formula, symmetry, theory, electron-phonon resistivity at 300 K [uOhm cm]
L12-ordered CoPt₃, -, DFT (PBEsol), 8
Ru₄RhAl₅, #123, DFT (r2SCAN), 9
EuPd₂P₂, #139, DFT (PBEsol), 21
ScNi₆P₄, #187, DFT (r2SCAN), 35
CaIrSi₃, #107, PBEsol + SOC, 32
Sc₂InN, #194, DFT (r2SCAN), 22
LaPdTl, #189, PBEsol + SOC, 80
Mg₂Ga, #190, DFT (r2SCAN), 31
WMo, Cmmm, PBEsol + SOC, 6
VWMo, #107, DFT (r2SCAN), 4
Mn₂RhPt, #139, DFT (PBEsol), 24
ZrPtGa, #190, DFT (r2SCAN), 180